Calculated properties

* hafnium zinc oxide Hf3ZnO (space group Cmcm), (010) face: r2SCAN work function Φ 3.61 eV
* V7W2Mo2 (space group C2/m), (20-1) surface: r2SCAN work function Φ 4.15 eV
* SnV2O6 (space group P-31m), (10-12) surface: r2SCAN work function Φ 5.70 eV
* magnesium rhodium silicide Mg2Rh3Si (space group Cmmm), (132) face: r2SCAN work function Φ 4.34 eV
* intermetallic MoZnAl2(213) surface (space group I4/mmm): r2SCAN work function Φ 4.32 eV
* titanium osmium antimonide Ti10OsSb5 (space group I422), (101) face: r2SCAN work function Φ 3.70 eV
* intermetallic Zr3Zn11(100) surface (space group Immm): r2SCAN work function Φ 4.58 eV
* niobium cobalt silicide Nb4CoSi (space group P4/mcc), (332) face, no spin: PBEsol work function Φ 4.31 eV
* auricupride (Cu3Au), (111) face: r2SCAN work function Φ 4.89 eV
* Fe6GeB2(111) surface (space group C2/m): r2SCAN work function Φ 4.50 eV
* hexagonal MnNiGa(11-24) surface (space group P63/mmc): r2SCAN work function Φ 4.39 eV
* intermetallic CaGdHg2(110) surface (space group Fm-3m): r2SCAN+rVV10 work function Φ 3.48 eV
* titanium tantalum carbide TiTa5C3 (space group C2/m), (10-1) face: r2SCAN work function Φ 3.68 eV
* Th3GeSi(120) surface (space group Cmmm): r2SCAN work function Φ 3.35 eV
* intermetallic Y3ZnIn2(12-34) surface (space group P-3m1): r2SCAN work function Φ 3.35 eV
* Ta2V2C3 (space group C2/m), (201) surface: r2SCAN work function Φ 3.77 eV
* titanium niobium silicide Ti2NbSi (space group P42/n), (130) face: PBEsol work function Φ 3.81 eV
* scandium zinc nitride Sc3ZnN (space group Imma), (100) face: r2SCAN work function Φ 2.57 eV
* niobium copper silicide Nb5Cu4Si4 (space group I4/m), (301) face: r2SCAN work function Φ 4.40 eV
* intermetallic ReNi(101) surface (space group P4/mmm), no spin: r2SCAN work function Φ 5.32 eV
* NaCl-type YP(100) surface: r2SCAN+rVV10 work function Φ 4.11 eV
* lithium palladium silicide Li6Pd2Si (space group R-3m), (21-31) face: r2SCAN work function Φ 3.12 eV
* lithium manganese hydride LiMnH3 (space group Pmmn), (101) face: r2SCAN work function Φ 3.40 eV
* CrOs3 (space group P63/mmc), (0001) surface: r2SCAN work function Φ 5.03 eV